According to GFN1-xTB (tight binding), SnZr3S2Se6 (space group Pm) (remark: doubtful: it relaxed to a cell whose proportions differ from the given one's by over 8%) has a bulk modulus of 43 GPa.
According to MEAM (force field), Fe7Co (space group P-6m2, no. 187) has a bulk modulus of 181 GPa.
According to GGA-PBEsol, 3R-LiTiS2 (space group R-3m) has a bulk modulus of 72 GPa.
At the SevenNet-l3i5+D3(BJ) (machine-learned potential) level, KAgN2O4 (space group Cm) shows a bulk modulus of 17 GPa.